BiGa₂S₄ (P4/nnc)
functional: r2SCAN meta-GGA
average on-site force constant of Bi: 92 N/m
average on-site force constant of Ga: 185 N/m
average on-site force constant of S: 134 N/m

Dy₂Be₂GeO₇ (P-42₁m)
functional: r2SCAN meta-GGA
average on-site force constant of Dy: 223 N/m
average on-site force constant of Be: 282 N/m
average on-site force constant of Ge: 642 N/m
average on-site force constant of O: 268 N/m